MACE-MPA-0 (machine-learned potential) run on InNi4Ag (P-6m2) finished: volume = 13.8 Å³/atom
PET-MAD-S 1.6 (machine-learned potential) run on BiInCu3Au (P-6m2) (remark: without LO-TO splitting) finished: highest zone-center phonon = 178 cm-1
EAM (force field) run on NiPdCoFe (Pmmm), -2% uniaxial strain along [100] finished: energy relative to the unstrained cell = 1.063 meV/atom, uniaxial stress, positive in tension = -1.302 GPa
PBEsol run on beryllium (Be) (P63/mmc), +1.6% biaxial strain in the (0001) plane (remark: without LO-TO splitting) finished: highest zone-center phonon = 694 cm-1
rigid-ion Morse (force field) run on tetragonal barium titanium oxide, +2.4% biaxial strain in the (100) plane (remark: doubtful) finished: lowest optical phonon at the zone centre (negative if imaginary) = 184.2 cm⁻¹
PBE run on FePt3 (Cmmm), +3% biaxial strain in the (001) plane finished: density of states within about 0.2 eV of the Fermi level = 0.986 states/eV per atom, spin polarisation near the Fermi level = -33.73 %, largest spin moment on one atom = 3.290 μB [experimental value: unstrained FePt3 (Cu3Au type, Pm-3m): ordered moment = 3.3 μB (for Fe, 0 K, saturation moment)]
PBEsol run on SnBaO2S (P4/mmm), at 6 GPa finished: volume = 16.9 Å³/atom
PBE+D2 run on α-Ga2O3 (R-3c) finished: calculated smallest direct gap = 2.606 eV [experimental value: smallest direct gap = 5.3 eV (α (corundum))]